Simulation summary

elementary step H$_2$O$_2$* → OOH* + H* on EtCp-covered Rh(111) (1.9 EtCp nm⁻²), 1.57 nm² cell | harmonic transition-state theory on r²SCAN+rVV10//rev-vdW-DF2 (remark: the same calculation in rev-vdW-DF2 missed its lab check on clean surfaces' barriers; the slab's lower magnetic state isn't used; may be too fast, as any rise to the separated fragments isn't counted; a reactant or product has no intact minimum) | log10 k$_{fwd}$ (s⁻¹) at 200 °C: 8.7 | log10 k$_{fwd}$ (s⁻¹) at 300 °C: 9.4 | log10 k$_{fwd}$ (s⁻¹) at 400 °C: 9.9
*CH$_3$CH$_2$I → *CH$_3$CHI + *H on CH$_2$CHCH$_2$*-precovered Ir(111), 2.9 CH$_2$CHCH$_2$* nm⁻², 1.03 nm² cell | harmonic transition-state theory on r²SCAN+rVV10//rev-vdW-DF2 (remark: the same calculation in rev-vdW-DF2 missed its lab check on clean surfaces' barriers; the layer rearranges into a higher form than its reference, and a lower one may exist) | log10 k$_{fwd}$ (s⁻¹) at 200 °C: 2.7 | log10 k$_{fwd}$ (s⁻¹) at 300 °C: 4.3 | log10 k$_{fwd}$ (s⁻¹) at 400 °C: 5.5 | log₁₀(k_−1/s⁻¹), reverse step, per site with θ = 1 for each reacting adsorbate, T = 300 °C: 2.2
the reaction AlFI2* → AlFI* + I* on Al-terminated D023-ZrAl3(110) | harmonic transition-state theory on rev-vdW-DF2 (remark: this method missed its lab check on barriers) | log10 k$_{fwd}$ (s⁻¹) at 200 °C: 11.4 | log10 k$_{fwd}$ (s⁻¹) at 300 °C: 11.6 | log10 k$_{fwd}$ (s⁻¹) at 400 °C: 11.7 | log₁₀(k_−1/s⁻¹), reverse step, per site with θ = 1 for each reacting adsorbate, T = 300 °C: 11.6 | log10 of the reactive sticking coefficient at 300 °C: 0.0
F transfer from adsorbed SiF$_3$N(CH$_3$)$_2$ to the Si/Ti-terminated C54-TiSi$_2$(131) surface (unit cell with a < b < c) to give SiF$_2$N(CH$_3$)$_2$* and F* | harmonic transition-state theory on RPBE//rev-vdW-DF2 (remark: DFT didn't follow the whole path) | log10 k$_{fwd}$ (s⁻¹) at 200 °C: 8.1 | log10 k$_{fwd}$ (s⁻¹) at 300 °C: 8.8 | log10 k$_{fwd}$ (s⁻¹) at 400 °C: 9.3 | log₁₀(k_−1/s⁻¹), reverse step, per site with θ = 1 for each reacting adsorbate, T = 300 °C: -2.8 | log10 of the reactive sticking coefficient at 300 °C: -9.0
reaction AlCpI* → Al(Cp)* + I* on Al/Cu-terminated η2-CuAl(001) (axes b < c < a) | harmonic transition-state theory on r²SCAN+rVV10//rev-vdW-DF2 (remark: the same calculation in rev-vdW-DF2 missed its lab check on barriers; an adsorbate has partly split) | log10 k$_{fwd}$ (s⁻¹) at 200 °C: 6.1 | log10 k$_{fwd}$ (s⁻¹) at 300 °C: 6.9 | log10 k$_{fwd}$ (s⁻¹) at 400 °C: 7.5
conversion of adsorbed HCOOH and adsorbed bromine into adsorbed HCOO and adsorbed HBr on Mo(111) | harmonic transition-state theory on r²SCAN+rVV10//rev-vdW-DF2 (remark: the same calculation in rev-vdW-DF2 missed its lab check on barriers; the path's real top is probably higher; only an estimate, as no saddle converged) | log10(k$_f$/s⁻¹) at 200 °C, per site at unit coverages: -3.0 | log10(k$_f$/s⁻¹) at 300 °C, per site at unit coverages: -0.1 | log10(k$_f$/s⁻¹) at 400 °C, per site at unit coverages: 2.0 | log₁₀(k_−1/s⁻¹), reverse step, per site with θ = 1 for each reacting adsorbate, T = 300 °C: 12.7
reaction NiCp(NO)* + H* → Ni(NO)* + CpH* on Al-terminated Ni2Al3(10-11) | harmonic transition-state theory on RPBE//rev-vdW-DF2 (remark: probably too high; only an estimate, as no saddle converged) | log10(k$_f$/s⁻¹) at 200 °C, per site at unit coverages: -10.2 | log10(k$_f$/s⁻¹) at 300 °C, per site at unit coverages: -5.9 | log10(k$_f$/s⁻¹) at 400 °C, per site at unit coverages: -2.9
reaction Ru(Me-amd)2(CO)2* → Ru(Me-amd)(CO)2* + Me-amd* on Ru(10-15) precovered with 5.9 NH per nm², 1.69 nm² cell, Me-amd: N,N'-dimethylacetamidinate | harmonic transition-state theory on optB88-vdW//rev-vdW-DF2 (remark: the same calculation in rev-vdW-DF2 missed its lab check on clean surfaces' barriers; the layer rearranges into a higher form than its reference, and a lower one may exist; the search may have missed a lower arrangement of the layer; may be too fast, as any rise to the separated fragments isn't counted) | log10 k$_{fwd}$ (s⁻¹) at 200 °C: 10.5 | log10 k$_{fwd}$ (s⁻¹) at 300 °C: 10.9 | log10 k$_{fwd}$ (s⁻¹) at 400 °C: 11.2 | log10 of the probability of reaction per impinging gas molecule at 300 °C, provided the layer does not block it: 0.0
amidine N–H bond cleavage, HMe-amd* → Me-amd* + H*, on the mixed Co/Si termination of CoSi$_2$(110), HMe-amd: N,N'-dimethylacetamidine, Me-amd: N,N'-dimethylacetamidinate | harmonic transition-state theory on optB88-vdW//rev-vdW-DF2 (remark: the same calculation in rev-vdW-DF2 missed its lab check on barriers) | log10 k$_{fwd}$ (s⁻¹) at 200 °C: 6.1 | log10 k$_{fwd}$ (s⁻¹) at 300 °C: 7.5 | log10 k$_{fwd}$ (s⁻¹) at 400 °C: 8.4 | log₁₀(k_−1/s⁻¹), reverse step, per site with θ = 1 for each reacting adsorbate, T = 300 °C: 4.1 | log10 of the reactive sticking coefficient at 300 °C: 0.0
reaction SiH3CH3* → CH3* + SiH3* on Co/Si-terminated CoSi(100) precovered with 3.2 Me-amd per nm², 1.56 nm² cell, Me-amd: N,N'-dimethylacetamidinate | harmonic transition-state theory on RPBE//rev-vdW-DF2 (remark: it may split as it lands; the layer has a lower arrangement that the search missed; the reactant is unbound in this method, so this means little) | log10 k$_{fwd}$ (s⁻¹) at 200 °C: -4.1 | log10 k$_{fwd}$ (s⁻¹) at 300 °C: -1.2 | log10 k$_{fwd}$ (s⁻¹) at 400 °C: 0.9
the reaction CH3O* → CH3* + O* on Al/Cu-terminated θ-CuAl2(101) | harmonic transition-state theory on RPBE//rev-vdW-DF2 | log10 k$_{fwd}$ (s⁻¹) at 200 °C: -0.3 | log10 k$_{fwd}$ (s⁻¹) at 300 °C: 2.2 | log10 k$_{fwd}$ (s⁻¹) at 400 °C: 3.9 | log₁₀(k_−1/s⁻¹), reverse step, per site with θ = 1 for each reacting adsorbate, T = 300 °C: -6.8
reaction Ru(C6H6)* → Ru(cyclo[CCHCHCHCHCH])* + H* on Ru/Si-terminated CsCl-type RuSi(110) precovered with 14.4 Si per nm², 0.97 nm² cell | harmonic transition-state theory on r²SCAN+rVV10//rev-vdW-DF2 (remark: the same calculation in rev-vdW-DF2 missed its lab check on clean surfaces' barriers; the surface itself rearranges; the barrier may be too low, as DFT didn't follow the whole path) | log10 k$_{fwd}$ (s⁻¹) at 200 °C: -4.1 | log10 k$_{fwd}$ (s⁻¹) at 300 °C: -1.0 | log10 k$_{fwd}$ (s⁻¹) at 400 °C: 1.2 | log₁₀(k_−1/s⁻¹), reverse step, per site with θ = 1 for each reacting adsorbate, T = 300 °C: 0.8
dissociation of adsorbed Hf(NH$_3$)I$_2$ into adsorbed Hf(NH$_2$)I$_2$ and H on the Hf/N-terminated HfN(100) surface | harmonic transition-state theory on r²SCAN+rVV10//rev-vdW-DF2 (remark: the same calculation in rev-vdW-DF2 missed its lab check on barriers; the barrier may be too low, as DFT didn't follow the whole path) | log10 k$_{fwd}$ (s⁻¹) at 200 °C: 7.3 | log10 k$_{fwd}$ (s⁻¹) at 300 °C: 8.2 | log10 k$_{fwd}$ (s⁻¹) at 400 °C: 8.9 | log₁₀(k_−1/s⁻¹), reverse step, per site with θ = 1 for each reacting adsorbate, T = 300 °C: -6.2
loss of one H atom from adsorbed HCO to the surface, forming CO* and H*, on Al-terminated NiAl(100) | harmonic transition-state theory on r²SCAN+rVV10//rev-vdW-DF2 (remark: the same calculation in rev-vdW-DF2 missed its lab check on barriers) | log10 k$_{fwd}$ (s⁻¹) at 200 °C: -4.9 | log10 k$_{fwd}$ (s⁻¹) at 300 °C: -1.7 | log10 k$_{fwd}$ (s⁻¹) at 400 °C: 0.6 | log₁₀(k_−1/s⁻¹), reverse step, per site with θ = 1 for each reacting adsorbate, T = 300 °C: 1.4
reaction Mo((CH3)3CN)2(N(CH3)2)2* → Mo((CH3)3CN)2(N(CH3)2)* + N(CH3)2* on Si-terminated tetragonal MoSi2(112) precovered with 4.8 Cl per nm², 1.65 nm² cell | harmonic transition-state theory on optB88-vdW//rev-vdW-DF2 (remark: the same calculation in rev-vdW-DF2 missed its lab check on clean surfaces' barriers; the surface itself rearranges; the layer rearranges into a higher form than its reference, and a lower one may exist; may be too fast, as any rise to the separated fragments isn't counted) | log10 k$_{fwd}$ (s⁻¹) at 200 °C: 0.7 | log10 k$_{fwd}$ (s⁻¹) at 300 °C: 2.7 | log10 k$_{fwd}$ (s⁻¹) at 400 °C: 4.2
reaction Si$_2$H$_6$* → SiH$_3$SiH$_2$* + H* on Si-terminated IrSi(011) (axes b < a < c) precovered with 5.1 F per nm², 1.57 nm² cell | harmonic transition-state theory on optB88-vdW//rev-vdW-DF2 (remark: the same calculation in rev-vdW-DF2 missed its lab check on clean surfaces' barriers; an adsorbed state may be short-lived; it may split as it lands) | log10 k$_{fwd}$ (s⁻¹) at 200 °C: 10.8 | log10 k$_{fwd}$ (s⁻¹) at 300 °C: 11.1 | log10 k$_{fwd}$ (s⁻¹) at 400 °C: 11.3
reaction NiCp2* → Ni(Cp)* + (Cp)* on Ni/Si-terminated NiSi(010) (axes b < a < c) | harmonic transition-state theory on optB88-vdW//rev-vdW-DF2 (remark: the same calculation in rev-vdW-DF2 missed its lab check on barriers; the path may rise further; only an estimate, as no saddle converged) | log10 k$_{fwd}$ (s⁻¹) at 200 °C: 2.1 | log10 k$_{fwd}$ (s⁻¹) at 300 °C: 3.9 | log10 k$_{fwd}$ (s⁻¹) at 400 °C: 5.1 | log₁₀(k_−1/s⁻¹), reverse step, per site with θ = 1 for each reacting adsorbate, T = 300 °C: -15.6 | log10 of the reactive sticking coefficient at 300 °C: 0.0
reaction Sc(Me-amd)3* → Sc(CH3NC(CH3)NCH2)(Me-amd)2* + H* on Sc/Si-terminated ScSi(010) (axes c < a < b), Me-amd: N,N'-dimethylacetamidinate | harmonic transition-state theory on optB88-vdW//rev-vdW-DF2 (remark: the same calculation in rev-vdW-DF2 missed its lab check on barriers) | log10 k$_{fwd}$ (s⁻¹) at 200 °C: 3.6 | log10 k$_{fwd}$ (s⁻¹) at 300 °C: 5.4 | log10 k$_{fwd}$ (s⁻¹) at 400 °C: 6.6 | log₁₀(k_−1/s⁻¹), reverse step, per site with θ = 1 for each reacting adsorbate, T = 300 °C: 3.5 | log10 of the reactive sticking coefficient at 300 °C: 0.0